Calculated properties

Crystal, Space group, System, Functional, Remark, Energy of substitution [eV]
CuTlPSe3, P21/c, "Mg atom occupying a Tl lattice site, sublattice concentration 1/8", DFT-r2SCAN, "doubtful: a missing or small moment may come from starting with too little spin, or none", 0.88
Sn3GeS3Se5, P3m1, "Nb atom occupying a Sn lattice site (site 2 of 3), sublattice concentration 1/12", r²SCAN+rVV10, -, -1.37
Ir3LuB2, P6/mmm, "Sr atom occupying a Lu lattice site, sublattice concentration 1/6", r²SCAN+SOC, -, 1.42
scandium digermanide, Cmcm, "Al atom occupying a Ge lattice site (next to 2 Ge and 6 Sc), sublattice concentration 1/36", AM05, doubtful: it includes the strain energy of another functional's geometry, 0.72
cubic double perovskite strontium aluminum niobate, -, "As atom occupying a Nb lattice site, sublattice concentration 1/4", r²SCAN+D3(BJ)-ATM, doubtful: it includes the strain energy of another functional's geometry, 5.98
Bi3AgO4Br2, Amm2, "Ge atom occupying a Bi lattice site (site 2 of 3), sublattice concentration 1/9", DFT-HSE06, -, 0.66
CuCo6, C2/m, "Ru atom occupying a Co lattice site (next to 10 Co and 2 Cu), sublattice concentration 1/30", DFT-HSE06, doubtful: it includes the strain energy of another functional's geometry, 0.11
Ga5InSe2S4, Cm, "Te atom occupying a Se lattice site (site 2 of 2), sublattice concentration 1/6", HSE06+D3(BJ), -, 0.74
thortveitite-type scandium pyrogermanate, -, "Ir atom occupying a Ge lattice site, sublattice concentration 1/6", DFT-HSE06, doubtful: the cell isn't fully relaxed, 5.37
Ga5PAs3Sb, R3m, "Te atom occupying an As lattice site (site 1 of 3), sublattice concentration 1/12", r²SCAN+rVV10, doubtful, 1.02
Sn2Ir2Ba, Cmme, "Ge atom occupying a Sn lattice site (4-fold site), sublattice concentration 1/12", PET-OMat-S (machine-learned potential), -, 0.03
Cu3AsS2Se2, Fmm2, "Sn atom occupying an As lattice site, sublattice concentration 1/4", DFT (LDA), doubtful: it includes the strain energy of another functional's geometry, -1.16
2H-MoTe2, P63/mmc, "V substituting for Mo, 1 in 8", SCAN+rVV10, doubtful: it includes the strain energy of another functional's geometry, 0.06
HgCdSSe, P3m1, "Te atom occupying a S lattice site (next to 4 Cd), sublattice concentration 1/9", DFT (LDA), doubtful: it includes the strain energy of another functional's geometry, 0.67
HfNbSn2S8, P3m1, "Te substituting for S (site 7 of 8), 1 in 24", rVV10, "doubtful: the cells may differ in a second way, such as a distortion that only some of them made, so their differences needn't come from the stated change", 1.08
L21 AlFeCo2, -, "Pt atom occupying a Co lattice site, sublattice concentration 1/16", BEEF-vdW, doubtful: it includes the strain energy of another functional's geometry, -0.35